We ran optB88-vdW//r2SCAN+rVV10 on the reaction [C2H3O2]* + Ru(EtCp)(dmpd) → dmpd* + [C2H3O2]Ru(EtCp) (Ru(EtCp)(dmpd) = (2,4-dimethylpentadienyl)(ethylcyclopentadienyl)ruthenium) at a full inhibitor layer of acetic acid (bound by AcOH + OH* → C2H3O2* + H2O; 3.4 per nm²), less one molecule per cell, on amorphous SiO2 with 4.1 OH per nm² (1.45 nm² cell) (remark: not checked against measurements; a higher saddle may lie on the way; from a constrained structure, not a true saddle; one patch of a glass that a learned potential made; the slab has a lower form) and found that its apparent barrier (transition state vs. separated reactants) is 3.12 eV and its barrier height measured from the adsorbed state is 4.18 eV.
When gaseous TaF4(NHtBu) (name: (tert-butylamido)tetrafluorotantalum) is calculated with PBE0-D3(BJ)//ωB97X-D3(BJ) (remark: not checked against measurements; the ion is at best metastable), the adiabatic ionisation energy is 8.95 eV.
When HF-mediated Ge–Si bond hydrolysis in Ge(SiH3)(OH)2–SiH3 (SiGe cluster model) in water (3 additional explicit water molecules, 1 M etchant, direct pathway without adduct formation) is calculated with r2SCAN-D4/SMD//B3LYP-D4 (remark: this method missed its lab check; ωB97M-V's barriers for Ge and SiGe are far above those from measured etch rates), the ΔG‡ at 25 °C (maximum rise in G from the reactants or any prior minimum) is 150.7 kJ/mol and the log10 k (Eyring, per bond, k in s⁻¹, 25 °C, 1 M etchant) is -13.6.
We ran r2SCAN+rVV10 on the band of the antisymmetric Si-N stretch of NH bonded to two Si (mixed with the bend of NH bonded to two Si; one mode per cell) at the reacting site before the step N-H* + MoF6 → N-MoF5* + HF on β-Si3N4(0001) covered with NH2 (6.0 nm⁻²) and NH (6.0 nm⁻²) (1.5 nm² surface cell) (remark: not checked against measurements; less sure, as it couples to atoms that were held) and found that its surface-normal component of the infrared intensity per cell is 3.5 km/mol.
We ran r2SCAN+rVV10 on the reaction iPrOH → OiPr* + H* (by O-H scission; iPrOH = isopropanol) on amorphous Al2O3 with 7.2 OH/nm² (surface cell area 1.11 nm²) (remark: one patch of a glass that a learned potential made; the slab has a lower form) and found that its Bader partial charge on the reacting Al atom in the transition-state structure is 2.60 e and its Bader partial charge on the reacting H atom in the transition-state structure is 0.64 e.
We ran RPBE//r2SCAN+rVV10 on the reaction Ti* + 4 F* + 3 HCl(g) → Ti vacancy + TiFCl3(g) + 3 HF(g) at a top Ti atom (originally bonded to 4 O and 2 F) on fluorinated anatase TiO2(101) surface bearing 10.3 F per nm² (1.16 nm² supercell) (remark: r2SCAN+rVV10 missed its lab check on which materials etch) and found that its net reaction energy per atom removed is 1.93 eV.
We ran PBEsol on perovskite-structured BaTiO3 ((111) film clamped to the lattice of SrRuO3, space group R3m, pseudocubic axes a ≤ b ≤ c) (remark: not checked against measurements) and found that its a is 3.945 Å, its length of lattice vector b is 3.945 Å, its lattice constant c is 3.945 Å, its cell volume per formula unit is 61.35 Å³, its average bond angle at anions shared by neighboring octahedra is 173.9 deg and its maximum angular distortion of the unit cell from 90° is 1.3 deg.
When a Hf atom (bonded to 8 O at 2.10 to 2.35 Å; 4.4 Å into the amorphous HfO2 from the interface) in a stack of a-HfO2/a-In2O3 stack is calculated with r2SCAN ΔSCF on HSE06 geometries (remark: atoms' shifts narrowly missed their lab check; one small model of the interface; the frozen core made Hf's shifts 21% too large in test molecules), the core-level shift (CLS) of Hf 4f from its mean binding energy at interior sites of the amorphous HfO2 is 0.10 eV.
We ran CCSD(T)//ωB97X-D3(BJ) on the gas-phase ion-pair formation e⁻ + iPrCp → C8H10⁺ (SMILES CC(C)C1=CC=C[C]1) (rearranged) + H⁻ + e⁻ (parent molecule: isopropylcyclopentadienyl radical) (remark: not checked against measurements) and found that its E_th (thermochemical, 0 K) is 11.38 eV.
When a surface Ga atom (bonded to 3 N, and to Cl of the adsorbate; level with the adsorbate-free surface's top heavy atom) beside reacted SiH2Cl2 (split into ClH2Si (on Ga and N) and Cl (on Ga)) on clean GaN(10-10) slab (adsorbed at an areal density of 1.01/nm²) is calculated with PBEsol ΔSCF on r2SCAN+rVV10 geometries (remark: its lab check passed, but had no case like this; other products may be lower), the E_B(Ga 2p3/2) − E_B(substrate Ga 2p3/2) is 0.86 eV.
We ran HSE06 (partly with r2SCAN force constants) + T-matrix and Boltzmann transport on a substitutional Pt impurity (PtC) in cubic diamond (C) (charge state -1, 3 unpaired electrons, free-carrier scattering neglected) (remark: the same calculation in r2SCAN missed its lab check on dopants that give free carriers; leaves out scattering by the defect's spin or reorientation; from a small supercell, whose images affect the defect strongly) and found that its lattice heat conductivity for 1 × 10¹⁷ defects per cubic centimetre at 300 K is 2570 W/m-K, its 300 K lattice thermal conductivity at a defect density of 1E18 cm-3 is 2380 W/m-K, its lattice thermal conductivity at 300 K for a defect concentration of 1 × 10¹⁹ cm⁻³ is 1570 W/m-K and its lattice heat conductivity for 1 × 10²⁰ defects per cubic centimetre at 300 K is 475 W/m-K.
When a Zn atom (bonded to 4 O at 1.96 to 2.02 Å) in amorphous In-Ga-Zn oxide (In:Ga:Zn = 3:1:2) (defect-free, quenched sample 1) is calculated with r²SCAN (remark: such values missed their lab check; a learned potential made the glass), the ⁶⁷Zn quadrupole coupling constant (C_Q) is -7.7 MHz and the EFG asymmetry parameter η is 0.59.
We ran HSE06-D3(BJ)//r2SCAN+rVV10 on aniline adsorbed on 4H-SiC(0001) surface with each outermost Si atom capped by a single H (surface cell area 0.98 nm²) (remark: not checked against measurements; on the hexagonally stacked one of this polytype's two terraces) and found that its molecular ΔE_ads (negative for binding) is -0.58 eV.
When RuAl (CsCl prototype) with Al replaced by Ta at the Σ5 [001](310) STGB (solute concentration per unit boundary area: 3.55 nm⁻²) is calculated with r2SCAN + Landauer transport (remark: this method missed its lab check on pure metals' clean boundaries; the solute hardly binds there; the solute's site lies off the boundary plane; may not be converged), the segregation-induced change in GB specific resistance is 0.12 fΩ m², the specific resistance is 2.52 fΩ m², the mean reflection coefficient for electrons is 76.6 % and the Landauer conductance per unit area is 0.3047 ×10¹⁵ S/m².
When the band of the antisymmetric Si-H stretch of SiH3 bonded to Si (2 modes per cell) at the reacting site after the step Si2H6(g) → Si2H5* + H* (at the two atoms of one dimer (bare Si and bare Ge)) on Si(001)-(2×1) slab with the remaining surface sites passivated by hydrogen (2.4 nm² surface cell) is calculated with PBEsol (remark: the product may have lower forms), the average length of the stretching bonds is 1.500 Å.
We ran PBEsol on r2SCAN+rVV10 geometries on a freestanding HfO2 membrane with (110) faces and 4 cation layers, derived from the tetragonal P42/nmc polymorph (orientation given for a 3.6 × 3.6 × 5.2 Å bulk cell, each surface carrying 2 adsorbed H2O per 26 Å²) (remark: not checked against measurements) and found that its total energy referenced to the bulk monoclinic (P21/c) crystal and isolated H2O molecules at T = 0 K is 1.6 meV per cation and its bulk energy of the parent phase with respect to monoclinic P21/c bulk is 134.8 meV per cation.
We ran ωB97X-D3(BJ) on the gas-phase formation of Ga(CH3O)F2 and HF from GaF3 and CH3OH by protonolysis and found that its length of the reacting Ga–F bond in the first reactant is 1.73 Å, its first-reactant Mayer bond order for the Ga–F bond that undergoes reaction is 1.06, its Hirshfeld charge of Ga in the first reactant is 0.83 e, its length of the hydrogen–oxygen bond that reacts in the second reactant is 0.96 Å and its MBO(H–O) for the reacting bond in the second reactant is 0.98.
When OH-bearing a-Ta2O5 + 4.7 HF(ads)/nm² in a rearranged geometry (1.27 nm² supercell) is calculated with r2SCAN+rVV10 (remark: a rebuilt layer, which a real surface needn't reach; one patch of a glass that a learned potential made), the q_O from Bader analysis before modification, averaged over surface O that will bond to 1 added H is -1.20 e, the mean net atomic charge (Bader) after modification, surface O with 1 added H neighbors is -1.23 e, the initial mean bond distance to back-bonded Ta neighbours, intact bonds, for surface O that takes up 1 added H is 1.963 Å and the mean O–Ta back-bond length after modification, intact back bonds of surface O bonded to 1 added H is 2.070 Å.
We ran r2SCAN+rVV10 on the ligand transfer F* + SiCl4 → Cl* + SiFCl3, which hands Cl to a top Ga atom (originally bonded to 3 F and 2 O; already with 1 Cl in place of as many F) on F-terminated β-Ga2O3(010) (11.6 F/nm²) (1.37 nm² supercell) (remark: the surface is metastable, as it has a lower form) and found that its Cl-Ga separation at the saddle point (bond formed in the reaction) is 2.70 Å, its Si-F separation at the saddle point (bond formed in the reaction) is 2.26 Å, its interatomic Si-Cl distance in the activated complex (bond cleaved by the reaction) is 2.15 Å, its interatomic F-Ga distance in the activated complex (bond cleaved by the reaction) is 4.46 Å and its lower bound on ν‡, the imaginary frequency at the saddle point is 86 1/cm.
We ran r2SCAN+rVV10//rev-vdW-DF2 on the reaction iPr-amd* + HI* → HiPr-amd* + I* on Cu(111) (HiPr-amd: N,N'-diisopropylacetamidine, iPr-amd: N,N'-diisopropylacetamidinate) (remark: not checked against measurements) and found that its energy of reaction with all species adsorbed separately is -1.89 eV.
When a single W adatom on one layer of pseudomorphic Pd on W(110) is calculated with transition-state theory on PBEsol with r2SCAN+rVV10's prefactor (remark: not checked against measurements; the added element's arrangement is assumed; the prefactor is assumed, and may be tenfold off), the site-exchange rate per path with a top-layer atom, 25 °C is 1.2e+10 s⁻¹, the site-exchange rate per path with a top-layer atom, 100 °C is 4.2e+10 s⁻¹ and the site-exchange rate per path with a top-layer atom, 250 °C is 1.7e+11 s⁻¹.
When non-defect In-O bond near the interface of a-InGaZnO4 covered by a-Al2O3 (2.0 Å into the amorphous InGaZnO4 from interface 1, total charge 0, reaction: In-O + H2 → In-H + H-O) is calculated with HSE06 + transition-state theory with a kT/h prefactor (remark: one path at one site in one model; the bonds that change differ from those named; an end point may not be fully relaxed; not checked against measurements), the decadic logarithm of the forward rate constant in 1/s, corrected for zero-point energy, at 125 °C is 4.3, the decadic logarithm of the forward rate constant in 1/s, corrected for zero-point energy, at 400 °C is 8.1, the zero-point-corrected log10 of the reverse reaction rate in s⁻¹ at 125 °C is -3.8 and the zero-point-corrected log10 of the reverse reaction rate in s⁻¹ at 400 °C is 3.2.
We ran r²SCAN on a Ge dangling bond (backed by three Ge) near the interface of GeO2 on Ge(001) (1.5 Å into the Ge from interface 2) (remark: one site in one model; one charge is only metastable; the same calculation in HSE06 failed its lab check on Si and SiC) and found that its 0/-1 CTL with respect to the VBM of Ge is -0.17 eV.
We ran ωB97M-V//ωB97X-D3(BJ) on Cl atom elimination upon electron attachment to isolated NiCl2(OH2) yielding NiCl(OH2)⁻ as fragments held weakly together (remark: not checked against measurements; a ground state's spin is unsure) and found that its E_th (thermochemical, 0 K) is 2.75 eV.